Simulation summary

crystal	space group	functional	density of states N(E) averaged over approximately EF ± 0.4 eV [states/eV per atom]
Sc3Hf2ZrIr6	No. 65	optB88-vdW	0.596